Computed values

Sc2SeTe (R-3m) was studied in HSE06, where its V/N equals 22.6 Å³ per atom. Within LAK, NbW (Cmmm) (at 10 GPa) is found to have a V/N of 16.8 Å³ per atom. V3CuN (Pm-3m) was studied in SOGGA11, where its V/N equals 12.3 Å³ per atom. Within LAK, Ga3AlP4 (P-4m2) (-1.5% biaxial strain in the (001) plane) is found to have a V/N of 20.6 Å³ per atom.